| compound | theory | remark | result |
|---|---|---|---|
| the gas-phase reaction [B(vinyl)Cl2]2 → 2 B(vinyl)Cl2 | CCSD(T)//PBE0-D3(BJ) | not checked against measurements; the dimer is a loose pair | 298 K dissociation enthalpy 14.6 kJ mol⁻¹ |
| gas-phase reaction [NiCl2]2 → 2 NiCl2 | r²SCAN-D4//PBE0-D3(BJ) | not checked against measurements; a ground state's spin is unsure | 298 K dissociation enthalpy 127.7 kJ mol⁻¹ |
| the gas-phase reaction W2O2Cl8 → 2 WOCl4 | rev-vdW-DF2//PBE0-D3(BJ) | not checked against measurements | Δ_dissH(298 K) 29.0 kJ mol⁻¹ |
| gas-phase reaction [Sn(NMe2)2]2 → 2 Sn(NMe2)2 | r²SCAN-D4//PBE0-D3(BJ) | not checked against measurements | 298 K dissociation enthalpy 121.4 kJ mol⁻¹ |
| gas-phase reaction [Mo(OEt)4]2 → 2 Mo(OEt)4 | PBE0-D3(BJ) | not checked against measurements; a ground state's spin is unsure | 298 K dissociation enthalpy 187.0 kJ mol⁻¹; reaction entropy ΔSr (298 K, 1 bar) 241 J/(mol K) |
| the gas-phase reaction [Hf(SiH3)4]2 → 2 Hf(SiH3)4 | CCSD(T)//PBE0-D3(BJ) | not checked against measurements | 298 K dissociation enthalpy 470.7 kJ mol⁻¹ |
| gas-phase reaction [Ag(OEt)]2 → 2 Ag(OEt) | r²SCAN-D4//PBE0-D3(BJ) | not checked against measurements | 298 K dissociation enthalpy 170.3 kJ mol⁻¹ |
| gas-phase reaction [Ga(OtBu)3]2 → 2 Ga(OtBu)3 | ωB97M(2)//PBE0-D3(BJ) | not checked against measurements | 298 K dissociation enthalpy 196.2 kJ mol⁻¹ |